Calculated properties

When an O atom (bonded to C, and to Ru of the surface) of intact adsorbed tBuCOOH on Ru(0001), with a quarter layer of O in hcp hollows (2×2) (coverage 0.99 per nm²) is calculated with RPBE ΔSCF on r²SCAN+rVV10 geometries (remark: its lab check passed, but had no case like this), the O 1s core-level binding energy (CLBE, Fermi-level reference, aligned to one measured peak) is 531.97 eV. When a Ga atom (with a share of the trapped electrons; neighbours O at 1.94, 1.97 and 1.98 Å; nearest metal Zn at 2.55 Å; 1.5 Å from the defect) at an O vacancy (charge 0; the missing O was bonded to 1 Ga and 2 Zn; nearest metals Ga at 1.5 Å, Zn at 1.7 Å, Zn at 2.8 Å, In at 3.1 Å and Ga at 3.6 Å) in low-density a-InGaZnO4 (ρ = 4.75 g/cm³) is calculated with r²SCAN ΔSCF (remark: not checked against measurements; a learned potential made the glass), the Ga 2p XPS binding energy shift vs. the mean over Ga atoms in the defect-free film is -0.12 eV. When wz-GaN:Ca,Zr with 25% Ca and 25% Zr as percentages of all cation sites (zero stress, single Ga24Ca12Zr12N48 SQS, lowest-energy unconstrained switching path found, 48 f.u. reversed) is calculated with HSE06 on r²SCAN+rVV10 geometries, the theoretical band-gap energy (at the transition state) is 2.4 eV. When Te_Si-F_i in diamond cubic Si [Fd-3m, #227] (charge-state-specific ground-state geometry) is calculated with DD-r²SCAN (remark: unreliable, as a carrier is only weakly bound), the algebraically smallest eigenvalue of Pij, the elastic dipole tensor, in the 0 charge state (positive if the crystal expands) is 9.8 eV, the P2 (q = 0), elastic dipole tensor eigenvalue with P1 ≤ P2 ≤ P3 (positive for expansion) is 13.7 eV and the largest principal value of the elastic dipole tensor in charge state 0 (positive for lattice expansion) is 13.7 eV. When the etch step F2(g) → F (near the surface, with no covalent bond to it) + F (on its neighbour Si), with the surface's C-Si parted (the first reaction of F2 near the C-Si back bond of (*Si)3CF) on 4H-SiC(000-1), with one F on each top C atom (surface area of 0.98 nm² per cell) is calculated with r²SCAN+rVV10 (remark: on the hexagonally stacked one of this polytype's two terraces), the ZPE correction to the activation energy from the adsorbed state is -0.03 eV, the ΔZPE of the transition state relative to the separated reactants is -0.01 eV, the zero-point energy contribution to the adsorption energy prior to reaction is 0.01 eV and the zero-point correction to ΔEr, infinitely separated reactants to product is -0.01 eV. When the reaction Rh(C2H4)2(Cp)* → Rh(cyclo[CCHCHCHCH])(C2H4)2* + H* on Al/Rh-terminated RhAl(110) is calculated with harmonic transition-state theory on RPBE//rev-vdW-DF2 (remark: the reactant is unbound in this method, so this means little), the log10 of the forward rate constant in s⁻¹ at 200 °C is 5.4, the log10 of the forward rate constant in s⁻¹ at 300 °C is 6.7 and the log10 of the forward rate constant in s⁻¹ at 400 °C is 7.5. We ran ωB97M-V//ωB97X-D3(BJ) on gaseous CrOCl2 (name: dichlorooxochromium) (remark: spin-contaminated) and found that its positive-ion energy change on relaxing from the neutral's geometry is -0.27 eV. We ran r²SCAN+rVV10//rev-vdW-DF2 on the CH3C(O)CHC(CH2)O + O → CH2C(O)CHC(CH2)O + OH reaction with all species adsorbed on Mo(111) (remark: the same calculation in rev-vdW-DF2 missed its lab check) and found that its activation energy relative to the separately adsorbed reactants is 0.70 eV. When the gas-phase ion-pair formation e⁻ + PMe2(NEt2) → PMe(NEt2)⁺ + CH3⁻ + e⁻ is calculated with r²SCAN-D4//ωB97X-D3(BJ) (remark: not checked against measurements), the Eth (thermochemical, 0 K) is 8.88 eV. When Mo_i in monoclinic HfO2 (charge +1, spin 1/2, about C1 symmetry, nucleus: Mo with 6 O at 2.10 to 2.23 Å and 3 Hf at 2.58 to 2.70 Å, part of the defect and with the most spin) is calculated with PBEsol on HSE06 geometries, the net spin within the atom's Voronoi cell is 0.722 electrons. When AbA/BcB/CaC/AbA/BcB/CaC/AbA-stacked 7-layer MoSe2 (site letters run upward through the stack, cations lowercase and anions uppercase) is calculated with rev-vdW-DF2 (remark: not checked against measurements), the interlayer distance between the facing atomic planes of layers 1 and 2 from the bottom is 3.152 Å, the interlayer distance between the facing atomic planes of layers 2 and 3 from the bottom is 3.153 Å, the interlayer distance between the facing atomic planes of layers 3 and 4 from the bottom is 3.154 Å, the interlayer distance between the facing atomic planes of layers 4 and 5 from the bottom is 3.154 Å, the interlayer distance between the facing atomic planes of layers 5 and 6 from the bottom is 3.152 Å and the interlayer distance between the facing atomic planes of layers 6 and 7 from the bottom is 3.152 Å. We ran rev-vdW-DF2 on r²SCAN+rVV10 geometries on the reaction Si-O + HF → Si-F + H-O of one molecule with one Si-O bond in densified SiO2 glass (single site chosen for a low-energy product: bond length 1.64 Å, Si under attack with 4 O neighbors, departing O with 2 Si neighbors and a bond angle of 123°) (remark: barely checked against measurements; the glass is a bond-switching model; probably about 0.2 eV too low, to judge by coupled cluster on molecules; a higher saddle may lie on the way) and found that its ETS (vs. free gas + empty glass) is 0.64 eV and its activation energy Ea from the lowest-energy pre-reaction state at the bond is 0.45 eV. We ran r²SCAN on HSE06 geometries on Ge on N's site in β-Si3N4 [P63/m] (charge -2, spin 1/2, on the N site with 3 Si at a mean 1.74 Å, about Cs symmetry, nucleus: Si with 4 N at 1.67 to 1.74 Å, 3.05 Å from the atom with the most spin, mean of 2 alike) (remark: this charge is never the stable one) and found that its net spin within the atom's Voronoi cell is 0.034 electrons. When Na_Mg-v_O in rocksalt MgO (charge-state-specific ground-state geometry) is calculated with DD-r²SCAN (remark: the supercell may bias an open shell's anisotropy; not checked against measurements), the (dE_f/dε_∥)_min over orientations, (001) biaxial strain, tension positive, q = 0 is -133 meV/%, the max. slope of formation energy vs. (001) biaxial tensile strain across orientational variants of the defect, charge 0 is -71 meV/%, the rate of change of the formation energy with uniaxial-stress tensile strain along [110], q = 0, lowest value over orientations is -62 meV/% and the strain derivative of the defect formation energy for uniaxial stress along [110] (tensile strain positive), charge state 0, maximum over defect orientations is -33 meV/%. We ran HSE06 (partly with r²SCAN force constants) + T-matrix and Boltzmann transport on Hf on B's site in zinc-blende BP [F-43m] (charge +1, Hf relaxed off the site, no free-carrier scattering, 1e20 defects/cm³) (remark: the same calculation in r2SCAN missed its lab check on dopants that give free carriers; from a small supercell, whose images affect the defect strongly) and found that its lattice thermal conductivity (T = 300 K, boundary mean free path Λb = 20 nm) is 24.1 W m⁻¹ K⁻¹, its lattice thermal conductivity (T = 300 K, boundary mean free path Λb = 100 nm) is 46.6 W m⁻¹ K⁻¹ and its lattice thermal conductivity (T = 300 K, boundary mean free path Λb = 1000 nm) is 65.9 W m⁻¹ K⁻¹. When Cu(111) with adsorbed CH4 is calculated with detailed balance with unit sticking on r²SCAN+rVV10//rev-vdW-DF2 (remark: the same calculation in rev-vdW-DF2 missed its lab check on binding energies), the lg(k_des/s⁻¹) at T = 200 °C is 11.0, the lg(k_des/s⁻¹) at T = 300 °C is 11.1 and the lg(k_des/s⁻¹) at T = 400 °C is 11.2. We ran transition-state theory on r²SCAN+rVV10 on the reaction GeH3* + H* → GeH2* + H2(g) (elimination from an adsorbed fragment; the group's H leaves with the other site's H) at the two atoms of one dimer (Ge-GeH3 and Ge-H) on H/Si(001)-(2×1), H-covered everywhere but the reaction site (A = 2.36 nm² per surface cell) (remark: not checked against measurements; may be too high, as the path was followed without spin) and found that its log10 of the rate coefficient for crossing the barrier, in s⁻¹, at 400 °C is -2.0, its log10 of the rate coefficient for crossing the barrier, in s⁻¹, at 600 °C is 1.7, its log10 of the rate coefficient for crossing the barrier, in s⁻¹, at 800 °C is 4.1 and its log10 of the rate coefficient for crossing the barrier, in s⁻¹, at 1000 °C is 5.8. When randomly distributed substitutional Al on Rh sites in cubic Rh [Fm-3m, #225] (concentration of 5.8 per 100 host sites, no thermal vibrations, isotropic average) is calculated with PBEsol + Kubo-Greenwood (remark: not checked against measurements), the residual electrical resistivity is 19.9 micro-ohm cm and the concentration-normalised residual resistivity of the defects is 3.4 μΩ cm per % of sites. When the gas-phase dissociative electron attachment e⁻ + GeH(OMe)2 → Ge(OMe)2⁻ + H is calculated with CCSD(T)//ωB97X-D3(BJ) (remark: not checked against measurements), the Eth (thermochemical, 0 K) is 0.86 eV. We ran r²SCAN+rVV10 on rescaled rev-vdW-DF2 geometries on outward diffusion of H at the Al-terminated γ-TiAl(110) surface (indices of the four-atom cell, 1.5 H atoms/nm², from its most stable site 2.15 to 4.3 Å deep to that up to 2.15 Å deep) (remark: not checked against measurements; the slab may have a lower magnetic state) and found that its effective barrier for the overall process, ZPE not included is 0.19 eV. We ran optB88-vdW//r²SCAN+rVV10 on the reaction O-H* + Si3H8 → O-SiH(SiH3)2* + H2 on a-Si2N2O with NH2, OH and NH surface densities of 1.7, 3.4 and 3.4 nm⁻² (A = 1.18 nm² per cell) (remark: not checked against measurements; its edge-sharing tetrahedra may be unusually reactive; one patch of a glass that a learned potential made; the slab has a lower form) and found that its ΔE_rxn (separated reactants → adsorbed products) is -1.18 eV and its overall reaction energy, separated reactants to separated products is -1.21 eV. We ran r2SCAN on planar-constrained hexagonal h-AlN with 16.7% of the cations replaced by Lu (epitaxially strained to the (0001) plane of the wurtzite phase at -3% biaxial strain, single Al40Lu8N48 SQS) (remark: not checked against measurements) and found that its a-axis lattice parameter is 3.115 Å and its unit-cell dimension along the c axis is 5.052 Å. When the first transition state in the aqueous cleavage of the Ga-O bond of Ga(OH)2(H2O)-OGa(OH)2(H2O) (a cluster model of Ga2O3) by Cl⁻ (3 further explicit waters, etchant at 1 mol/L, a path on which the metal first binds the new group; at this point: Ga-Cl forms and H transfer) is calculated with ωB97M-V/SMD//B3LYP-D4, the WBI(Ga–O_leaving) is 0.44, the intrinsic atomic orbital partial charge on the central gallium atom is 1.25 e, the partial charge on the leaving oxygen from intrinsic atomic orbital analysis is -0.82 e and the Wiberg bond index of the forming Ga–Cl bond is 0.38. When a Hf atom (bonded to 5 O at 2.02 to 2.19 Å and 2 Pt at 2.63 to 3.39 Å; 2.3 Å into the amorphous HfO2 from the electrode's outer plane) in a stack of a-HfO2 between platinum (111) contacts is calculated with PBEsol ΔSCF on r²SCAN geometries (remark: atoms' shifts narrowly missed their lab check; one small model of the interface; the stack has a lower, rebuilt form; the shift's zero is unsure by a few tenths of an eV; the frozen core made Hf's shifts 21% too large in test molecules), the Hf 4f core-level shift with respect to the mean binding energy in a-HfO2 3–5.5 Å from the metal is -0.47 eV, the Hf 4f binding energy shift due to initial-state effects, relative to the mean over Hf atoms in the amorphous HfO2 lying 3 to 5.5 Å from the metal is -0.05 eV and the final-state term of ΔEB(Hf 4f) relative to the mean line 3–5.5 Å from the metal in a-HfO2 is -0.42 eV.